First-principles data

Task: estimate the GGA-PBEsol result for TiIr [Pmma, orthorhombic].
Answer: density of states within about 0.2 eV of the Fermi level 0.846 states/eV per atom and mean Fermi velocity 4.141 10⁵ m/s

Task: estimate the PET-OMAD-S+D3(BJ) (machine-learned potential) result for YPdAs [F-43m].
Answer: lowest optical phonon at the zone centre (negative if imaginary) 163.4 cm⁻¹, mean lattice thermal conductivity at 300 K 6.192 W/(m K) and mean lattice thermal conductivity at 300 K with a single isotope of each element 6.243 W/(m K)

Q: What does r²SCAN give for CdY2O4 [Cmcm]?
A: The formation energy is -3.0 eV per atom.

Q: What does GGA-PBEsol give for Ga3AlAs2Sb2 [P3m1, trigonal] (under biaxial strain of -3% in the (11-20) plane)?
A: The energy relative to the unstrained cell is 17.37 meV/atom and the mean in-plane stress, positive in tension is -3.695 GPa.

Task: estimate the PET-OMat-S (machine-learned potential) result for HfZr3Au2 [P4mm, tetragonal] (remark: without LO-TO splitting).
Answer: highest zone-center phonon frequency 194 cm⁻¹

Q: What does GGA-PBEsol give for Nb2Ru2CN [Pm, monoclinic] (in the unit cell of Mo2Ru2CN)?
A: The density of states within about 0.2 eV of the Fermi level is 0.662 states/eV per atom, the Drude plasma energy (mean over directions) is 3.867 eV and the resistivity times mean free path, ρλ (mean over directions) is 11.07 10⁻¹⁶ Ω m².

Q: What does r²SCAN give for Ta3NbW2Cu2 [Pmm2, orthorhombic]?
A: The resistivity at 300 K is 36 μΩ cm.

Task: estimate the HSE result for NbTiSi [I4/mmm, tetragonal].
Answer: volume 16 Å³ per atom

Q: What does SevenNet-l3i5 (machine-learned potential) give for In3Ga2P2Sb3 [R3m, rhombohedral] (+1% uniaxial deformation along [0001], cell otherwise fixed) (remark: without LO-TO splitting)?
A: The highest zone-center phonon frequency is 310 cm⁻¹.

Q: What does r²SCAN give for NaLaRuH6 [F-43m] (remark: without LO-TO splitting)?
A: The highest zone-center phonon frequency is 1830 cm⁻¹.

Q: What does rVV10 give for ZnBiI [Cmcm, orthorhombic] (uniaxial [001] strain of -1.6%)?
A: The energy relative to the unstrained cell is 0.952 meV/atom and the uniaxial stress, positive in tension is -0.521 GPa.

Q: What does PET-OMAD-S (machine-learned potential) give for SnSi5 [I-4m2, tetragonal] (uniaxial [110] strain of +3.6%)?
A: The energy relative to the unstrained cell is 7.087 meV/atom and the uniaxial stress, positive in tension is 2.986 GPa.

Q: What does GGA-PBEsol give for TiNbC2 [R3m, rhombohedral]?
A: The formation energy is -0.6 eV per atom.

Task: estimate the r²SCAN result for ThNBr [P4/nmm] (-1% biaxial strain in the (001) plane).
Answer: volume 23 Å³ per atom

Task: estimate the r2SCAN+D3(BJ) result for ZrVI6 [P-31m, trigonal] (remark: not the ground state).
Answer: lowest optical phonon at the zone centre (negative if imaginary) 37.90 cm⁻¹

Q: What does r2SCAN+D3(BJ) give for YInSe3 [P3m1, trigonal]?
A: The hole mass (harmonic mean over directions) is 0.568 m_e.